DFT (r2SCAN) predicts that K₃MoF₆ in #225 has a transport spin polarization for the optimal current direction of 0.0 %, a largest altermagnetic splitting between spin-up and spin-down bands of 0.00 eV and an avg. altermagnetic splitting ΔE_avg of 0.000 eV.
DFT (r2SCAN) gives Mn3VPN5 in P21 a transport spin polarization for the optimal current direction of 0.0 %, a largest altermagnetic splitting between spin-up and spin-down bands of 0.00 eV, an avg. altermagnetic splitting ΔE_avg of 0.000 eV and an E(lowest non-altermagnetic order) − E(lowest altermagnetic order) of -31.0 meV per magnetic atom.
r2SCAN+U+rVV10 predicts that CrV₂F₆ in #14 has a transport spin polarization for the optimal current direction of 0.0 %, a largest altermagnetic splitting between spin-up and spin-down bands of 0.00 eV, an avg. altermagnetic splitting ΔE_avg of 0.000 eV and an E(lowest non-altermagnetic order) − E(lowest altermagnetic order) of -3.1 meV per magnetic atom.
r2SCAN+U gives hexagonal YFeO₃ in #194 a transport spin polarization for the optimal current direction of 0.0 %, a largest altermagnetic splitting between spin-up and spin-down bands of 0.00 eV and an avg. altermagnetic splitting ΔE_avg of 0.000 eV.
r2SCAN+U predicts that Mn₂O(AsO₄) in #15 has a transport spin polarization for the optimal current direction of 0.0 %, a largest altermagnetic splitting between spin-up and spin-down bands of 0.00 eV, an avg. altermagnetic splitting ΔE_avg of 0.000 eV and an E(lowest non-altermagnetic order) − E(lowest altermagnetic order) of -0.7 meV per magnetic atom.
r2SCAN+rVV10 predicts that Cu3O4 in P21/c has a transport spin polarization for the optimal current direction of 0.0 %, a largest altermagnetic splitting between spin-up and spin-down bands of 0.00 eV, an avg. altermagnetic splitting ΔE_avg of 0.000 eV and an E(lowest non-altermagnetic order) − E(lowest altermagnetic order) of -9.9 meV per magnetic atom.
r2SCAN+rVV10 gives tolbachite (CuCl₂) a transport spin polarization for the optimal current direction of 0.0 %, a largest altermagnetic splitting between spin-up and spin-down bands of 0.00 eV and an avg. altermagnetic splitting ΔE_avg of 0.000 eV.
DFT (r2SCAN) gives NH₄MnAs₃S₆ in #146 a transport spin polarization for the optimal current direction of 0.0 %, a largest altermagnetic splitting between spin-up and spin-down bands of 0.00 eV and an avg. altermagnetic splitting ΔE_avg of 0.000 eV.
DFT (r2SCAN) predicts that IrO₃ in #167 has a transport spin polarization for the optimal current direction of 0.0 %, a largest altermagnetic splitting between spin-up and spin-down bands of 0.00 eV and an avg. altermagnetic splitting ΔE_avg of 0.000 eV.
r2SCAN+rVV10 gives LiMnS₂ in #141 a transport spin polarization for the optimal current direction of 0.0 %, a largest altermagnetic splitting between spin-up and spin-down bands of 0.00 eV and an avg. altermagnetic splitting ΔE_avg of 0.000 eV.
r2SCAN+rVV10 predicts that Rb₂MnTaS₄ in #93 has a transport spin polarization for the optimal current direction of 0.0 %, a largest altermagnetic splitting between spin-up and spin-down bands of 0.00 eV, an avg. altermagnetic splitting ΔE_avg of 0.000 eV and an E(lowest non-altermagnetic order) − E(lowest altermagnetic order) of -0.3 meV per magnetic atom.
r2SCAN+U predicts that CrVO4-type VPO₄ has a transport spin polarization for the optimal current direction of 0.0 %, a largest altermagnetic splitting between spin-up and spin-down bands of 0.00 eV, an avg. altermagnetic splitting ΔE_avg of 0.000 eV and an E(lowest non-altermagnetic order) − E(lowest altermagnetic order) of -2.2 meV per magnetic atom.
r2SCAN+U gives huntite-type LaFe₃(BO₃)₄ a transport spin polarization for the optimal current direction of 0.0 %, a largest altermagnetic splitting between spin-up and spin-down bands of 0.00 eV and an avg. altermagnetic splitting ΔE_avg of 0.000 eV.
DFT (r2SCAN) gives BaRuO₃ in #194 a transport spin polarization for the optimal current direction of 0.0 %, a largest altermagnetic splitting between spin-up and spin-down bands of 0.00 eV, an avg. altermagnetic splitting ΔE_avg of 0.000 eV and an E(lowest non-altermagnetic order) − E(lowest altermagnetic order) of -98.5 meV per magnetic atom.
r2SCAN+U predicts that CsNiCl₃ in #194 has a transport spin polarization for the optimal current direction of 0.0 %, a largest altermagnetic splitting between spin-up and spin-down bands of 0.00 eV, an avg. altermagnetic splitting ΔE_avg of 0.000 eV and an E(lowest non-altermagnetic order) − E(lowest altermagnetic order) of -0.3 meV per magnetic atom.
r2SCAN+rVV10 gives NaMnSb in P4/nmm a transport spin polarization for the optimal current direction of 0.0 %, a largest altermagnetic splitting between spin-up and spin-down bands of 0.00 eV and an avg. altermagnetic splitting ΔE_avg of 0.000 eV.
r2SCAN+U+rVV10 predicts that distorted infinite-layer CaFeO₂ has a transport spin polarization for the optimal current direction of 0.0 %, a largest altermagnetic splitting between spin-up and spin-down bands of 0.00 eV, an avg. altermagnetic splitting ΔE_avg of 0.000 eV and an E(lowest non-altermagnetic order) − E(lowest altermagnetic order) of -15.1 meV per magnetic atom.
DFT (r2SCAN) predicts that Co₃S₄ in #227 has a transport spin polarization for the optimal current direction of 0.0 %, a largest altermagnetic splitting between spin-up and spin-down bands of 0.00 eV and an avg. altermagnetic splitting ΔE_avg of 0.000 eV.
r2SCAN+U gives CsCuMnF₆ in #15 a transport spin polarization for the optimal current direction of 0.0 %, a largest altermagnetic splitting between spin-up and spin-down bands of 0.00 eV and an avg. altermagnetic splitting ΔE_avg of 0.000 eV.
DFT (r2SCAN) gives Sm₂MnCrO₆ in #14 a transport spin polarization for the optimal current direction of 0.0 %, a largest altermagnetic splitting between spin-up and spin-down bands of 0.00 eV, an avg. altermagnetic splitting ΔE_avg of 0.000 eV and an E(lowest non-altermagnetic order) − E(lowest altermagnetic order) of -3.1 meV per magnetic atom.
r2SCAN+rVV10 gives KMnSb in #129 a transport spin polarization for the optimal current direction of 0.0 %, a largest altermagnetic splitting between spin-up and spin-down bands of 0.00 eV and an avg. altermagnetic splitting ΔE_avg of 0.000 eV.
r2SCAN+U predicts that Fe₂GeO₄ in #227 has a transport spin polarization for the optimal current direction of 0.0 %, a largest altermagnetic splitting between spin-up and spin-down bands of 0.00 eV, an avg. altermagnetic splitting ΔE_avg of 0.000 eV and an E(lowest non-altermagnetic order) − E(lowest altermagnetic order) of -5.9 meV per magnetic atom.
r2SCAN+U+rVV10 predicts that VF₄ in #43 has a transport spin polarization for the optimal current direction of 0.0 %, a largest altermagnetic splitting between spin-up and spin-down bands of 0.00 eV, an avg. altermagnetic splitting ΔE_avg of 0.000 eV and an E(lowest non-altermagnetic order) − E(lowest altermagnetic order) of -4.6 meV per magnetic atom.
DFT (r2SCAN) gives Fe₂O(AsO₄) in #141 a transport spin polarization for the optimal current direction of 85 %, a largest altermagnetic splitting between spin-up and spin-down bands of 0.67 eV, an avg. altermagnetic splitting ΔE_avg of 0.179 eV and an E(lowest non-altermagnetic order) − E(lowest altermagnetic order) of 50.2 meV per magnetic atom.